Computed values

With revM06, we obtain for trigonal LaGeTe$_3$ (space group #162) (on the lattice of LaSiTe3) a theoretical direct band gap of 2.954 eV.
Calculations on tetragonal Rb$_4$NaAgLi$_2$Te$_4$ (space group #121) with TASK yield a theoretical direct band gap of 3.764 eV.